* europium copper gold germanide Eu$_{2}$Cu$_{3}$AuGe$_{4}$ (C222, No. 21): GGA-PBEsol volume 18 Å³ per atom
* GeSn$_{2}$C$_{3}$ (P1, No. 1): GGA-PBEsol density of states within about 0.4 eV of the Fermi level 0.252 states/eV per atom
* cadmium fluoride CdF$_{2}$ (P4$_{2}$/mnm, No. 136), (110) surface plane, 14.5-Å-thick slab: r²SCAN ionization potential 8.4 eV [experiment: CdF2 (Fm-3m): ionisation energy = 11.7 eV (photoemission threshold, Ar-sputtered and annealed surface, UPS)]
* intermetallic Sc$_{2}$Zn$_{3}$Al (P6$_{3}$/mmc, No. 194), (10$\bar{1}$0) surface plane, 13.6-Å-thick slab: LDA work function 3.7 eV
* super-Cmcm InSb, Na substituting for In (NaIn) (site 1 of 2), 1/12 substitution: HSE (remark: doubtful: it includes the strain energy of another functional's geometry) substitution energy -0.2 eV
* potassium scandium indium oxide K$_{2}$ScInO$_{4}$ (P2/m, No. 10): rMS-RPBEl computed widest gap near the Fermi level 3.384 eV, computed gap between filled and empty levels 3.384 eV
* intermetallic Sr$_{2}$CaIr (Pnma, No. 62), (010) surface plane, 4.8-Å-thick slab: GGA-PBEsol computed band gap 0.0 eV
* MoNaO$_{3}$F (P2$_{1}$/m, No. 11), (010) surface plane, 3.7-Å-thick slab: HSE06@PBE electron affinity 3.5 eV
* Sc4Cu2ZnAl (R-3m): GGA-PBEsol (remark: without LO-TO splitting) highest zone-center phonon frequency 309 cm⁻¹
* intermetallic Zr$_{4}$NiAg (P4/mcc, No. 124), (101) surface plane, 4.1-Å-thick slab: r²SCAN computed band gap 0.0 eV
* K$_{2}$HOBr (P2$_{1}$/m, No. 11), (100) surface plane, 6.3-Å-thick slab: PBE0@PBE computed band gap 5.5 eV
* lanthanum platinum boride LaPt$_{3}$B (Pm, No. 6), neutral missing Pt atom (VPt) (12-fold site), periodic cell with 30 atoms: HSE density of states within about 0.4 eV of the Fermi level 0.188 states/eV per atom
* hafnium zirconium oxide HfZrO$_{4}$ (I4$_{1}$/amd, No. 141), (110) surface plane, 5.3-Å-thick slab: HSE surface energy 1.8 J/m²
* intermetallic ZrTi$_{3}$Mn$_{2}$ (P4/mmm, No. 123): r²SCAN density of states within about 0.4 eV of the Fermi level 1.067 states/eV per atom
* intermetallic Ta$_{2}$Ni$_{3}$Zn (P6$_{3}$/mmc, No. 194), W substituting for Ta (WTa), 1/12 substitution: optB88-vdW density of states within about 0.4 eV of the Fermi level 1.081 states/eV per atom
* SnWMoS6 (Cm): GLLB-SC (remark: doubtful) hole mass (harmonic mean over directions) 1.435 m_e
* intermetallic Ni$_{3}$PdAu$_{2}$Zn$_{2}$ (Fmmm, No. 69): r²SCAN longitudinal speed of sound in a polycrystal 4.508 km/s, transverse speed of sound in a polycrystal 2.205 km/s, elastic Debye temperature 309.8 K
* Mg2YAg (Cmcm), neutral B interstitial, 32-atom cell: r²SCAN density of states within about 0.4 eV of the Fermi level 0.563 states/eV per atom
* Tl$_{4}$SiS$_{4}$ (Cc, No. 9), Cd substituting for Tl (CdTl) (site 1 of 4), 1/16 substitution: DD-r2SCANH computed gap between filled and empty levels 1.244 eV, net spin moment of the cell 1 μB, largest spin moment on one atom 0.163 μB
* MgAg2SiTe4 (I-42m): PET-MAD-S 1.6+D3(BJ) (machine-learned potential) elastic constant C44 21.33 GPa, Poisson's ratio (Hill average) 0.365, longitudinal speed of sound in a polycrystal 3.507 km/s, transverse speed of sound in a polycrystal 1.616 km/s, elastic Debye temperature 173.2 K
* magnesium silicide Mg$_{2}$Si (P$\bar{6}$2m, No. 189), neutral interstitial Si (Si$_{i}$), 54-atom supercell, Mg-rich conditions: HSE (remark: doubtful: it includes the strain energy of another functional's geometry) formation energy -0.4 eV
* ytterbium nickel carbide YbNiC$_{2}$ (Amm2, No. 38), neutral missing Yb atom (VYb), periodic cell with 32 atoms: LDA density of states within about 0.4 eV of the Fermi level 3.068 states/eV per atom, spin polarisation near the Fermi level -15.26 %, net spin moment of the cell 1.165 μB, largest spin moment on one atom 0.165 μB
* intermetallic IrPt$_{7}$ (Fm$\bar{3}$m, No. 225): OFR2 density of states within about 0.4 eV of the Fermi level 1.503 states/eV per atom
* Ti2TaCu6 (P6/mmm): HSE computed band gap 0.0 eV
* hafnium sulfide Hf$_{2}$S (P6$_{3}$/mmc, No. 194), I substituting for S (IS), 1/8 substitution: TM density of states within about 0.4 eV of the Fermi level 0.510 states/eV per atom
* BaPd2Au (R-3m): GGA-PBEsol (remark: without LO-TO splitting) highest zone-center phonon frequency 179 cm⁻¹
* indium sulfide In$_{5}$S$_{7}$ (C2/m, No. 12), (110) surface plane, 3.6-Å-thick slab: GGA-PBEsol surface energy 0.4 J/m²
* intermetallic YIn$_{7}$ (Fm$\bar{3}$m, No. 225): HSE12s density of states within about 0.4 eV of the Fermi level 0.433 states/eV per atom
* palladium telluride PdTe (R$\bar{3}$m, No. 166): HSE density of states within about 0.4 eV of the Fermi level 0.418 states/eV per atom
* rubidium potassium manganese chloride RbKMn$_{2}$Cl$_{6}$ (Cmmm, No. 65): GGA-PBEsol formation energy -1.4 eV per atom
* CaAgF3 (R3c), (11-20) surface, 8.9 Å film: HSE ionization potential 7.1 eV
* Ge$_{4}$C (P$\bar{1}$, No. 2), Bi substituting for Ge (BiGe) (site 1 of 4), 1/24 substitution: HSE density of states within about 0.4 eV of the Fermi level 0.092 states/eV per atom